DFT results

crystal	symmetry	method	remark	formation energy [eV per atom]
CoCu6	R-3m	BEEF-vdW	doubtful: it includes the strain energy of another functional's geometry	0.07
LaCeIr2Ga6	Amm2	WC	doubtful: it includes the strain energy of another functional's geometry	-0.63